Calculated properties

tantalum mononitride (Fm3̄m), randomly placed H atoms on N sites, N-site fraction 6%, overall site fraction 2.9/100, no phonons, direction-averaged | LDA + Kubo-Greenwood on PBEsol geometries (remark: not checked against measurements; may be somewhat high, as the method gives the perfect crystal a resistivity too; the perfect host distorts too; part may come from the host's own distortion) | residual resistivity: 57.7 μΩ cm | residual resistivity per defect concentration: 20 μΩ cm per % of sites
tantalum monocarbide (Fm3̄m), randomly placed W atoms on Ta sites, Ta-site fraction 24%, overall site fraction 12.0/100, no phonons, direction-averaged | LDA + Kubo-Greenwood on PBEsol geometries (remark: not checked against measurements; over 15% unsure, as the sampled cells differ) | residual resistivity: 35.6 μΩ cm | residual resistivity per defect concentration: 3.0 μΩ cm per % of sites
Mo2N (I41/amd), randomly placed Si atoms on Mo sites, 6.2 per 100 lattice sites, or 9% of the Mo sites, atoms at rest, averaged over directions | r2SCAN + Kubo-Greenwood on PBEsol geometries (remark: not checked against measurements; the perfect host distorts too; even the perfect host changes shape in PBEsol, so it may not keep this structure; a cell changed shape, which a film might not allow) | residual resistivity: 112 μΩ cm | residual resistivity per defect concentration: 18 μΩ cm per % of sites
rhodium monosilicide (Pnma), randomly placed Rh atoms on Si sites, Si-site fraction 6%, overall site fraction 3.0/100, no phonons, direction-averaged | PBEsol + Kubo-Greenwood (remark: not checked against measurements; the host has few or slow carriers, so it may be off severalfold; a cell changed shape, which a film might not allow) | residual resistivity: 223 μΩ cm | residual resistivity per defect concentration: 74 μΩ cm per % of sites
AlPt (P2₁3), randomly placed Al atoms on Pt sites, Pt-site fraction 12%, overall site fraction 6.2/100, no phonons, direction-averaged | PBEsol + Kubo-Greenwood (remark: not checked against measurements; the host has few or slow carriers, so it may be off severalfold) | residual resistivity: 124 μΩ cm | residual resistivity per defect concentration: 20 μΩ cm per % of sites
tungsten monocarbide (P6̄m2), randomly placed B atoms on C sites, C-site fraction 24%, overall site fraction 11.8/100, no phonons, direction-averaged | r2SCAN + Kubo-Greenwood on PBEsol geometries (remark: not checked against measurements; the extrapolation to zero broadening is over 20% unsure) | residual resistivity: 30.5 μΩ cm | residual resistivity per defect concentration: 2.6 μΩ cm per % of sites
Ir (Fm-3m), randomly placed Si atoms on Ir sites, 2.9 per 100 lattice sites, atoms at rest, averaged over directions | PBEsol + Kubo-Greenwood (remark: not checked against measurements) | residual resistivity: 12.4 μΩ cm | residual resistivity per defect concentration: 4.3 μΩ cm per % of sites
ruthenium metal (P6₃/mmc), randomly placed interstitial C atoms, mean over directions with stationary atoms, 6.2 defects for every 100 sites of the host lattice | r2SCAN + Kubo-Greenwood on PBEsol geometries (remark: not checked against measurements) | residual resistivity: 22.7 μΩ cm | residual resistivity per defect concentration: 3.6 μΩ cm per % of sites